LiPF6 (R-3)
functional: HSE06@PBE
calculated widest band gap in the vicinity of the Fermi level: 10.83 eV
calculated energy gap between occupied and unoccupied states: 10.83 eV

hexagonal Ta₂W₃CN₄ (P6̄m2, hexagonal)
functional: DFT-r2SCAN
unit-cell parameter a: 2.919 Å
cell length c: 14.38 Å

orthorhombic ordered Mg₀.₅Zn₀.₅O (Pmc2₁, orthorhombic), (010) facet, 11.2 Å slab
functional: DFT (LDA)
ionization potential (IP): 5.50 eV

Pb3SSe2 (Immm)
functional: DFT-r2SCAN
volume: 28.5 Å3/atom

orthorhombic ordered W₀.₅Mo₀.₅Te₂ (Pmma, orthorhombic)
functional: DFT-PBEsol
remark: doubtful: it includes the strain energy of another functional's geometry
E_form: -0.08 eV atom⁻¹

monoclinic La₅YO₉ (Cm, monoclinic), neutral O monovacancy (V_{O}) (site 9 of 9), 30 atoms per supercell
functional: DFT-PBEsol
mean outward displacement of first-shell atoms from the defect site: 0.011 Å
maximum host-atom displacement: 0.073 Å

zinc-blende BP (F-43m), (110) surface, 20.8 Å film
functional: r2SCAN+D3(BJ)
ionization potential (IP): 5.66 eV

CuPt-ordered InP₀.₅As₀.₅ (R3m, rhombohedral), (112̄0) facet, 4.2 Å slab
functional: DFT-r2SCAN
nearest-neighbor distance averaged over all atoms: 2.521 Å
distance between the top and bottom atomic planes of the slab: 2.779 Å
minimum atomic pair distance r_min: 2.487 Å

Si2GeSn (P3m1), (11-20) surface, 8.1 Å film, hydrogen-capped
functional: DFT-r2SCAN
conduction band minimum below the vacuum level: 3.28 eV

tetragonal TlInSe₂, Zn at the Tl position (Zn_{Tl}), 25% Zn doping
functional: DFT-PBEsol
unit-cell parameter a: 7.938 Å
cell length c: 6.914 Å
⟨d⟩ from the doped site to its 10 NNs: 3.345 Å
volume change per atom: -0.086 %

monoclinic Ge₂SiN₄ (Pm, monoclinic), neutral N monovacancy (V_{N}) (site 8 of 8), 28-atom supercell, elemental reference states
functional: DFT (LDA)
remark: doubtful: it includes the strain energy of another functional's geometry
ΔEf: 2.87 eV

MnAl₂O₄ spinel
functional: DFT (LDA)
maximum atom-resolved spin moment: 4.678 Bohr magnetons
lab value: ordered moment 3.91 μB (cubic, for Mn, 4.2 K)